First-principles data

| Formula | Space group | Method | net magnetic moment excluding Er 4f moments [μB per formula unit] | net magnetisation with the 4f moments on Er omitted [T] | Percentage spin polarisation at E_F without the 4f moments of Er |
|---|---|---|---|---|---|
| Er2YbS4 | Pnma | DFT (r2SCAN) | 0.06 | 0.005 | -83 |